At the PET-OMat-S (machine-learned potential) level, rhombohedral Ca₂NBr [R3m, No. 160] shows a lowest optical phonon at the zone centre (negative if imaginary) of 79.32 cm⁻¹, a mean lattice thermal conductivity at 300 K of 4.087 W/(m K), a lattice thermal conductivity across the c axis at 300 K of 4.940 W/(m K), a lattice thermal conductivity along the c axis at 300 K of 2.380 W/(m K) and a mean lattice thermal conductivity at 300 K with a single isotope of each element of 4.130 W/(m K). At the DFT-LDA level, tetragonal Al₂Co₃Nb [P4/mmm, No. 123] shows a lowest optical phonon at the zone centre (negative if imaginary) of 138.1 cm⁻¹. At the r2SCAN meta-GGA level, wurtzite GaP ((112̄0) plane strained biaxially by +1.5%, remaining dimensions unchanged) shows a lowest optical phonon at the zone centre (negative if imaginary) of 84.25 cm⁻¹, a mean electronic relative permittivity of 9.344 and a long-wavelength refractive index (mean over directions) of 3.057. In experiments on unstrained GaP (F-43m), the refractive index is 3.45 (at 560 nm). In experiments on unstrained GaP (zincblende, F-43m), the electronic permittivity is 9 (298 K). According to DFT (PBEsol), monoclinic ThLi₂Rb₂O₄ [C2/m, No. 12] has a lowest optical phonon at the zone centre (negative if imaginary) of 41.83 cm⁻¹, a mean electronic relative permittivity of 3.482 and a long-wavelength refractive index (mean over directions) of 1.866. At the rVV10 level, YOI [Pmmn] shows a lowest optical phonon at the zone centre (negative if imaginary) of 10.11 cm⁻¹. According to PET-OMat-S (machine-learned potential), NbRuSi2 [P4/nmm] has a lowest optical phonon at the zone centre (negative if imaginary) of 120.4 cm⁻¹. At the HSE06 hybrid DFT level, orthorhombic AlGa₂NSb₂ [Imm2, No. 44] shows a lowest optical phonon at the zone centre (negative if imaginary) of 47.92 cm⁻¹. At the HSE06 hybrid DFT level, tetragonal InLaCa₂N [P4/mmm, No. 123] shows a lowest optical phonon at the zone centre (negative if imaginary) of 46.25 cm⁻¹.